According to hybrid DFT (HSE06), the C$_{\mathrm{i}}$-Al$_{\mathrm{Si}}$ complex in diamond cubic Si (spin-polarized, total moment 1 μB at charge state 0 and 0 μB at charge state -1, not the lowest-energy structure but a metastable one at charge state 0) (remark: such barriers missed their lab check, and real ones can be far lower) has a classical electron trapping barrier from configuration-coordinate potential energy curves, defect charge 0 before capture of 0.38 eV, a Marcus activation energy for electron capture by the defect in charge state 0 of 0.35 eV and a Marcus hole-capture barrier, q = -1 of 0.73 eV. According to hybrid DFT (HSE06), C on O's site in bixbyite In2O3 (Ia-3) (net spin 1 μB at charge +3 and 0 μB at charge +2) (remark: it has rearranged away from the named sites; a lower state was found; one charge is never the lowest (negative U); the host also self-traps holes; such barriers missed their lab check, and real ones can be far lower) has a classical barrier for hole capture at charge state +2 (configuration-coordinate diagram) of 0.16 eV.